Simulation summary

## Ru monomer on W(110) with a quarter of the first-layer atoms replaced by Pt
PBEsol results
remark: the same calculation in r2SCAN+rVV10 missed its lab check on metal adatoms; the added element's arrangement is assumed
adsorption energy from the free atom (negative if bound): -7.459 eV

## Cu monomer on Ru(0001) with a quarter of the first-layer atoms replaced by Mn
r2SCAN+rVV10 results
remark: this method missed its lab check on metal adatoms; the added element's arrangement is assumed
adsorption energy from the free atom (negative if bound): -3.669 eV

## isolated Cu adatom on Cu(111) with 0.25 ML of Ge substituted into the surface layer
r2SCAN+rVV10 results
remark: this method missed its lab check on metal adatoms; the added element's arrangement is assumed
adsorption energy from the free atom (negative if bound): -2.871 eV

## isolated Co adatom on a pseudomorphic Ag monolayer on Mo(110)
r2SCAN+rVV10 results
remark: this method missed its lab check on metal adatoms; the clean slab's structure differs between functionals; the added element's arrangement is assumed
adsorption energy from the free atom (negative if bound): -2.909 eV

## a single Mo adatom on Ta(110) with Co in a quarter of its top layer
RPBE results
remark: the same calculation in r2SCAN+rVV10 missed its lab check on metal adatoms; the adatom is metastable, as it's lower once it enters or rearranges the surface; the slab's magnetism may be an artefact; the added element's arrangement is assumed
adsorption energy from the free atom (negative if bound): -4.888 eV